Calculations on MoAl2 (P6/mmm) with DFT (PBEsol) yield a ρ × λ (directional average) of 10.09 10⁻¹⁶ Ω m², a resistivity–mean free path product in the basal plane of 10.57 10⁻¹⁶ Ω m², a ρ0λ along c of 9.249 10⁻¹⁶ Ω m², a νH of 0.305, a longitudinal acoustic velocity (polycrystalline average) of 6.826 km/s and a polycrystalline transverse sound velocity of 3.614 km/s.